First-principles data

Calculations on an O atom (bonded to 1 Ga and 3 Zn; 2.53 Å from the defect) at an O vacancy holding two H (charge 0; as two H on metals; the missing O was bonded to 1 In, 1 Ga and 2 Zn; nearest metals Ga at 1.8 Å, Zn at 2.0 Å, In at 2.2 Å, Zn at 2.3 Å and In at 3.6 Å) in a-InGaZnO4 (cooling rate 270 K/ps) with LAK on r2SCAN geometries (remark: such values missed their lab check; a learned potential made the glass; the sign means little, as η is near 1) yield a quadrupole coupling C_Q of ¹⁷O of -2.06 MHz.
With DFT (r2SCAN), we obtain for an O atom (bonded to 2 In and 1 Ga; 2.54 Å from the defect) at an O vacancy holding one H (charge -1; as H on metal; the missing O was bonded to 1 In, 1 Ga and 1 Zn; nearest metals Ga at 1.4 Å, In at 1.8 Å, Zn at 2.2 Å, In at 3.2 Å and Zn at 3.3 Å) in amorphous In-Ga-Zn-O (In:Ga:Zn = 4:2:3) (remark: such values missed their lab check; a learned potential made the glass; it may ionize in a larger cell; metals trap two of the electrons, and in HSE06 such forms are almost never as stable as charge +1) a quadrupole coupling C_Q of ¹⁷O of 5.92 MHz and a field-gradient asymmetry η of 0.17.